Task: estimate the r2SCAN+U result for K2Co(SeO4)2·2H2O (#2).
Answer: highest phonon frequency ω_max 3599 cm-1, highest long-wavelength LO phonon frequency ωLO 3599 cm-1, mean vibrational frequency 643 cm-1, ΘD from the first moment of the phonon DOS 1233 K, largest gap in the vibrational density of states (VDOS) 1740 cm-1 and zero-point energy 119.5 meV atom⁻¹

Q: What does r2SCAN+rVV10 give for Mg3Si2O5(OH)4 (#157)?
A: The highest phonon frequency ω_max is 3852 cm-1, the mean vibrational frequency is 735 cm-1, the ΘD from the first moment of the phonon DOS is 1411 K, the largest gap in the vibrational density of states (VDOS) is 2682 cm-1, the zero-point energy is 136.8 meV atom⁻¹ and the isochoric specific heat capacity (298 K) is 0.970 J/(g K).
As measured, Mg3Si2O5(OH)4 (serpentine) has a Debye temperature of 540 K (from elastic constants).

Task: estimate the r2SCAN result for CsH2AsO4 (Fdd2).
Answer: highest phonon frequency ω_max 2689 cm-1, mean vibrational frequency 650 cm-1, ΘD from the first moment of the phonon DOS 1248 K, largest gap in the vibrational density of states (VDOS) 1236 cm-1, zero-point energy 121.0 meV atom⁻¹ and isochoric specific heat capacity (298 K) 0.443 J/(g K)

Q: What does r2SCAN give for Rb3Sn2(SO4)2Cl3 (#12)?
A: The highest phonon frequency ω_max is 1259 cm-1, the highest long-wavelength LO phonon frequency ωLO is 1258 cm-1, the mean vibrational frequency is 335 cm-1, the ΘD from the first moment of the phonon DOS is 644 K, the largest gap in the vibrational density of states (VDOS) is 301 cm-1 and the zero-point energy is 62.4 meV atom⁻¹.